DFT results

AlSi$_{2}$Sr (P$\bar{3}$m1) / DFT (PBEsol) / second-order elastic constant C$_{33}$ 82.62 GPa / second-order elastic constant C$_{44}$ 42.15 GPa / Poisson's ratio (Hill) 0.253
Y3Sc2 (R-3m), (11-20) surface, 3.4 Å film / WC (remark: doubtful: it includes the strain energy of another functional's geometry) / surface energy per unit area 1.4 J m⁻²
BiK$_{2}$Mg$_{4}$Rb$_{2}$Sb$_{3}$ (I4mm) / PET-OMAD-S (machine-learned potential) / formation energy per atom -0.6 eV/atom
B$_{2}$CV$_{5}$ (I4/mcm), neutral B-site vacancy, 32 atoms per supercell, pure elements as reference / PET-OMAD-S (machine-learned potential) / formation energy 3.2 eV
CaN$_{4}$SrTi$_{2}$ (P4mm), substitutional P impurity at the N site (site 3 of 3), 1 of 16 replaced / hybrid DFT (HSE06) / theoretical largest energy gap near the Fermi level 1.846 eV / theoretical HOMO-LUMO gap 1.846 eV
La8N2P4BiSb (Amm2) / MACE-MPA-0 (machine-learned potential) / formation energy per atom -1.4 eV/atom
Al$_{4}$GaIn$_{3}$N$_{2}$P$_{6}$ (Cm) / DFT (PBEsol) / volume per atom 20 A^3/atom
Nb$_{3}$Br$_{8}$ (triniobium octabromide), neutral Br-site vacancy (site 3 of 4) in a sheet, 33 atoms per supercell / hybrid DFT (HSE06) / DOS near E$_{F}$ (about ±0.4 eV) 0.257 states/eV per atom
ZnO (zinc oxide) (Pnma), (100) facet, thickness t = 14.2 Å / DFT (PBEsol) / E$_{vac}$ − E$_{VBM}$ 6.0 eV [lab value: ZnO (P63mc): ionisation energy = 7.7 eV (hole-blocking layer, quoted as HOMO level)]
Cs$_{2}$F$_{5}$OSb (I4mm) / SevenNet-0 (machine-learned potential) / K$_{0}$ 12 GPa
Ge$_{2}$NiPtTi$_{2}$ (P$\bar{4}$m2) / r2SCAN+rVV10 / mixing enthalpy with respect to F$\bar{4}$3m TiPtGe and F$\bar{4}$3m TiNiGe 21.48 meV atom⁻¹
InLaPd (P$\bar{6}$2m), (10$\bar{1}$0) facet, thickness t = 6.6 Å / PET-OMat-S (machine-learned potential) / surface energy per unit area 0.9 J m⁻²
Ge$_{4}$HfNi$_{6}$ (P$\bar{6}$m2) / hybrid DFT (HSE06) / DOS near E$_{F}$ (about ±0.4 eV) 0.354 states/eV per atom
Hf$_{2}$S$_{3}$Se$_{3}$Zr (R3) / rev-vdW-DF2 / electron effective mass m* 0.53 m_0
Hg$_{3}$S$_{3}$Se$_{5}$Zn$_{5}$ (P3m1), substitutional Ga impurity at the Hg site (next to 4 S), 1 of 9 replaced / AK13 / theoretical largest energy gap near the Fermi level 0.875 eV / theoretical HOMO-LUMO gap 0.000 eV
TaW$_{4}$ (I4/m), (100) facet, thickness t = 7.1 Å / DFT (LDA) / theoretical energy gap 0.0 eV